DFT results

Q: What does r2SCAN give for a Ga atom (bonded to 4 O and 1 H; to 5 O without the defect; 1.72 Å from the defect) at an O vacancy with one H 3.6 Å away (charge -1; as H on metal; the missing O was bonded to 1 In and 2 Ga; the metals nearest to the vacant site are In at 1.5 Å, Ga at 1.7 Å, In at 2.5 Å, Ga at 3.0 Å and Ga at 3.3 Å) in amorphous In-Ga oxide (In:Ga = 1:2) (remark: such values missed their lab check; a learned potential made the glass; metals trap two of the electrons, and in HSE06 such forms are almost never as stable as charge +1)?
A: The quadrupole coupling C_Q of ⁷¹Ga is 13.3 MHz and the field-gradient asymmetry η is 0.47.

Q: What does r2SCAN give for a Ga atom (neighbours O at 1.85, 1.87, 2.00 and 2.30 Å; H at 1.58 Å; nearest metal Ga at 3.00 Å; 1.58 Å from the defect) at an O vacancy holding two H (charge 0; as two H on metals; the missing O was bonded to 3 Ga; nearest metals Ga at 1.8 Å, Ga at 1.9 Å, Ga at 2.0 Å, Ga at 2.8 Å and Ga at 3.2 Å) in amorphous Ga2O3 (remark: such values missed their lab check; a learned potential made the glass)?
A: The quadrupole coupling C_Q of ⁷¹Ga is 38.5 MHz and the field-gradient asymmetry η is 0.50.

Task: estimate the HSE06 on r2SCAN geometries result for a Ga atom (bonded to 5 O at 1.88 to 1.97 Å) in amorphous Ga-Zn oxide (Ga:Zn = 1:1) (defect-free, quenched sample 8) (remark: such values missed their lab check; a learned potential made the glass).
Answer: quadrupole coupling C_Q of ⁷¹Ga 14.8 MHz

Q: What does r2SCAN give for a Ga atom (bonded to 4 O; to 5 O without the defect; 3.92 Å from the defect) at an O vacancy holding one H (charge -1; as H on metal; the missing O was bonded to 3 Ga; nearest metals Ga at 1.8 Å, Ga at 1.8 Å, Ga at 2.6 Å, Ga at 3.4 Å and Ga at 3.5 Å) in a-InGaO (In:Ga = 1:5) (remark: such values missed their lab check; a learned potential made the glass; metals trap two of the electrons, and in HSE06 such forms are almost never as stable as charge +1; includes a lasting rearrangement of the glass)?
A: The quadrupole coupling C_Q of ⁷¹Ga is -25.0 MHz and the field-gradient asymmetry η is 0.44.

Task: estimate the r2SCAN result for a Ga atom (bonded to 4 O at 1.85 to 1.96 Å) in amorphous In-Ga oxide (In:Ga = 2:1) (defect-free, quenched sample 8) (remark: such values missed their lab check; a learned potential made the glass).
Answer: quadrupole coupling C_Q of ⁷¹Ga 17.2 MHz and field-gradient asymmetry η 0.78

Q: What does r2SCAN give for a Ga atom (bonded to 6 O; to 5 O without the defect; 3.95 Å from the defect) at an O vacancy with one H 3.6 Å away (charge -1; as H on metal; the missing O was bonded to 3 In and 1 Ga; the metals nearest to the vacant site are Ga at 1.3 Å, In at 1.7 Å, In at 2.6 Å, In at 2.6 Å and In at 3.7 Å) in amorphous In-Ga oxide (In:Ga = 3:1) (remark: such values missed their lab check; a learned potential made the glass; metals trap two of the electrons, and in HSE06 such forms are almost never as stable as charge +1)?
A: The quadrupole coupling C_Q of ⁷¹Ga is -4.5 MHz and the field-gradient asymmetry η is 0.36.

Q: What does HSE06 on r2SCAN geometries give for a Ga atom (bonded to 4 O; 3.84 Å from the defect) at interstitial H (charge +1; as a hydroxyl; nearest metals Zn at 2.4 Å, Ga at 2.5 Å, In at 2.7 Å, Zn at 2.8 Å and Zn at 2.9 Å) in amorphous In-Ga-Zn oxide (In:Ga:Zn = 1:2:1) (remark: such values missed their lab check; a learned potential made the glass)?
A: The quadrupole coupling C_Q of ⁷¹Ga is 19.9 MHz.

Task: estimate the r2SCAN result for a Ga atom (bonded to 4 O; to 5 O without the defect; 1.96 Å from the defect) at an O vacancy (charge 0; the missing O was bonded to 3 Ga; nearest metals Ga at 1.4 Å, Ga at 1.6 Å, Ga at 2.0 Å, Zn at 3.4 Å and Ga at 3.5 Å) in a-GaZnO (Ga:Zn = 2:1) (remark: such values missed their lab check; a learned potential made the glass).
Answer: quadrupole coupling C_Q of ⁷¹Ga 37.3 MHz and field-gradient asymmetry η 0.69

Task: estimate the HSE06 on r2SCAN geometries result for a Ga atom (bonded to 4 O; 3.89 Å from the defect) at interstitial H (charge -1; as H on metal; nearest metals Ga at 1.6 Å, Ga at 2.6 Å, Ga at 2.7 Å, Ga at 2.8 Å and Zn at 2.9 Å) in amorphous Ga-Zn oxide (Ga:Zn = 5:1) (remark: such values missed their lab check; a learned potential made the glass; usually not the lowest form at this charge).
Answer: quadrupole coupling C_Q of ⁷¹Ga 10.6 MHz

Task: estimate the r2SCAN result for a Ga atom (bonded to 4 O; 3.36 Å from the defect) at interstitial H (charge -1; as H on metal; nearest metals Ga at 1.5 Å, In at 2.3 Å, Ga at 3.4 Å, Ga at 3.7 Å and Zn at 3.8 Å) in amorphous In-Ga-Zn oxide (In:Ga:Zn = 3:2:1) (remark: such values missed their lab check; a learned potential made the glass; usually not the lowest form at this charge; includes a lasting rearrangement of the glass; the sign means little, as η is near 1).
Answer: quadrupole coupling C_Q of ⁷¹Ga 22.5 MHz and field-gradient asymmetry η 0.97

Q: What does r2SCAN give for a Ga atom (bonded to 4 O and 1 H; to 4 O without the defect; 1.78 Å from the defect) at an O vacancy with one H 3.1 Å away (charge -1; as H on metal; the missing O was bonded to 2 Ga and 1 Zn; the metals nearest to the vacant site are In at 1.8 Å, Zn at 2.1 Å, Ga at 2.7 Å, In at 3.0 Å and Ga at 3.1 Å) in amorphous InGaZnO_x (In/Ga/Zn molar ratio 1/1/2) (remark: such values missed their lab check; a learned potential made the glass; it may ionize in a larger cell; metals trap two of the electrons, and in HSE06 such forms are almost never as stable as charge +1)?
A: The quadrupole coupling C_Q of ⁷¹Ga is 22.4 MHz and the field-gradient asymmetry η is 0.31.

Q: What does r2SCAN give for a Ga atom (bonded to 4 O; 3.29 Å from the defect) at interstitial H (charge -1; as H on metal; nearest metals Ga at 1.8 Å, In at 1.9 Å, Ga at 2.2 Å, Ga at 3.2 Å and Ga at 3.3 Å) in amorphous InGaZnO_x (In/Ga/Zn molar ratio 1/4/1) (remark: such values missed their lab check; a learned potential made the glass; usually not the lowest form at this charge; includes a lasting rearrangement of the glass)?
A: The quadrupole coupling C_Q of ⁷¹Ga is -13.5 MHz and the field-gradient asymmetry η is 0.20.

Q: What does r2SCAN give for a Ga atom (bonded to 4 O; 3.96 Å from the defect) at interstitial H (charge -1; as a hydroxyl; nearest metals Zn at 2.5 Å, Zn at 2.5 Å, Zn at 3.3 Å, Zn at 3.4 Å and Zn at 3.6 Å) in a-GaZnO (Ga:Zn = 1:5) (remark: such values missed their lab check; a learned potential made the glass; it may ionize in a larger cell; metals trap two of the electrons, and in HSE06 such forms are almost never as stable as charge +1)?
A: The quadrupole coupling C_Q of ⁷¹Ga is 13.3 MHz and the field-gradient asymmetry η is 0.89.

Task: estimate the LAK on r2SCAN geometries result for a Ga atom (bonded to 4 O; 3.17 Å from the defect) at an O vacancy (charge +2; the missing O was bonded to 1 In and 2 Ga; nearest metals Ga at 2.3 Å, Ga at 2.4 Å, In at 2.6 Å, Zn at 2.8 Å and Ga at 3.1 Å) in amorphous InGaZnO_x (In/Ga/Zn molar ratio 2/3/1) (remark: such values missed their lab check; a learned potential made the glass; includes a lasting rearrangement of the glass).
Answer: quadrupole coupling C_Q of ⁷¹Ga 19.2 MHz

Task: estimate the r2SCAN result for a Ga atom (bonded to 4 O; 3.71 Å from the defect) at interstitial H (charge -1; as H on metal; nearest metals Zn at 1.6 Å, In at 2.6 Å, Zn at 2.7 Å, Ga at 3.1 Å and Zn at 3.1 Å) in amorphous InGaZnO_x (In/Ga/Zn molar ratio 5/1/6) (remark: such values missed their lab check; a learned potential made the glass; usually not the lowest form at this charge; includes a lasting rearrangement of the glass; the sign means little, as η is near 1).
Answer: quadrupole coupling C_Q of ⁷¹Ga 23.5 MHz and field-gradient asymmetry η 0.91

Q: What does r2SCAN give for a Ga atom (with a share of the trapped electrons; neighbours O at 1.86, 1.89 and 1.94 Å; nearest metal In at 2.69 Å; 1.48 Å from the defect) at an O vacancy with one H 3.2 Å away (charge -1; as H on metal; the missing O was bonded to 1 In, 1 Ga and 2 Zn; the metals nearest to the vacant site are Ga at 1.5 Å, In at 1.9 Å, Zn at 2.2 Å, In at 3.0 Å and In at 3.6 Å) in amorphous InGaZnO_x (In/Ga/Zn molar ratio 2/1/2) (remark: such values missed their lab check; a learned potential made the glass; metals trap two of the electrons, and in HSE06 such forms are almost never as stable as charge +1; the sign means little, as η is near 1)?
A: The quadrupole coupling C_Q of ⁷¹Ga is -15.3 MHz and the field-gradient asymmetry η is 0.91.

Task: estimate the LAK on r2SCAN geometries result for a Ga atom (bonded to 4 O; 3.39 Å from the defect) at interstitial H (charge -1; as H on metal; nearest metals Zn at 1.7 Å, Ga at 1.8 Å, Ga at 2.7 Å, Zn at 2.8 Å and Zn at 3.0 Å) in amorphous Ga-Zn oxide (Ga:Zn = 1:2) (remark: such values missed their lab check; a learned potential made the glass; usually not the lowest form at this charge; includes a lasting rearrangement of the glass).
Answer: quadrupole coupling C_Q of ⁷¹Ga -12.9 MHz

Task: estimate the r2SCAN result for a Ga atom (bonded to 5 O; 3.78 Å from the defect) at interstitial H (charge -1; as a hydroxyl; nearest metals Ga at 2.4 Å, In at 2.7 Å, In at 2.8 Å, Ga at 3.0 Å and Ga at 3.1 Å) in a-InGaO (In:Ga = 1:1) (remark: such values missed their lab check; a learned potential made the glass; it may ionize in a larger cell; metals trap two of the electrons, and in HSE06 such forms are almost never as stable as charge +1).
Answer: quadrupole coupling C_Q of ⁷¹Ga -11.6 MHz and field-gradient asymmetry η 0.51

Q: What does LAK on r2SCAN geometries give for a Ga atom (bonded to 4 O; 3.18 Å from the defect) at interstitial H (charge +1; as a hydroxyl; nearest metals Zn at 2.4 Å, Zn at 2.5 Å, Zn at 2.7 Å, Zn at 2.8 Å and Ga at 3.1 Å) in amorphous InGaZnO_x (In/Ga/Zn molar ratio 3/1/2) (remark: such values missed their lab check; a learned potential made the glass)?
A: The quadrupole coupling C_Q of ⁷¹Ga is 22.7 MHz.

Task: estimate the HSE06 on r2SCAN geometries result for a Ga atom (bonded to 5 O at 1.89 to 2.17 Å) in amorphous InGaZnO_x (In/Ga/Zn molar ratio 3/1/1) (defect-free, melt-quenched sample 6) (remark: such values missed their lab check; a learned potential made the glass).
Answer: quadrupole coupling C_Q of ⁷¹Ga 16.1 MHz

Q: What does HSE06 on r2SCAN geometries give for a Ga atom (bonded to 4 O; 3.78 Å from the defect) at an O vacancy holding one H (charge -1; as H on metal; the missing O was bonded to 1 In, 1 Ga and 1 Zn; nearest metals Ga at 1.7 Å, Zn at 1.7 Å, In at 2.4 Å, Ga at 2.6 Å and In at 2.9 Å) in amorphous InGaZnO4 (remark: such values missed their lab check; a learned potential made the glass; it may ionize in a larger cell; metals trap two of the electrons, and in HSE06 such forms are almost never as stable as charge +1)?
A: The quadrupole coupling C_Q of ⁷¹Ga is 31.8 MHz.